Computed values

alpha-quartz silicon dioxide [P3_221, no. 154], silicon self-interstitial, net magnetization 0 μB (q = +2), 1 μB (q = +1), metastable geometry for q = +1
functional: hybrid DFT (HSE06)
remark: one vibration describes it poorly; such values missed their lab check
Huang-Rhys parameter for charge state +2, from the relaxed geometry of charge state +1: 53
effective phonon energy ħΩ in charge state +2, along the +2/+1 configuration coordinate: 20 meV
Huang-Rhys parameter for charge state +1, from the relaxed geometry of charge state +2: 95
effective phonon energy ħΩ in charge state +1, along the +2/+1 configuration coordinate: 17 meV
photoluminescence linewidth at 0 K for recombination of a conduction-band electron with the defect in charge state +2: 0.54 eV
emission FWHM at 0 K for hole capture in charge state +1: 0.50 eV